Simulation summary

Calculations on Ag₂LaGeSi in I4mm with r²SCAN yield an orbital-resolved DOS at EF for La 5d (eV⁻¹ per La atom) of 0.39, an orbital-resolved DOS at EF for La 4f (eV⁻¹ per La atom) of 0.075, an orbital-resolved DOS at EF for Ag 4d (eV⁻¹ per Ag atom) of 0.051, an orbital-resolved DOS at EF for Ge 4s (eV⁻¹ per Ge atom) of 0.018, an orbital-resolved DOS at EF for Ge 4p (eV⁻¹ per Ge atom) of 0.25 and an orbital-resolved DOS at EF for Si 3p (eV⁻¹ per Si atom) of 0.25.